Computed values

1. reactant complex of the gas-phase abstraction Co(tmeda)Cl2 + H → Co(tmeda)Cl + HCl, triplet; tmeda: tetramethylethylenediamine: r2SCAN-D4//ωB97X-D3(BJ) (remark: not checked against measurements) enthalpy at 298 K relative to the separated reactants -122.2 kJ/mol
2. the gas-phase dissociative ionization e⁻ + AlH3(C2H4) → AlH3⁺ + C2H4 + 2 e⁻: ωB97M-V//ωB97X-D3(BJ) (remark: not checked against measurements) thermochemical threshold energy at 0 K 10.81 eV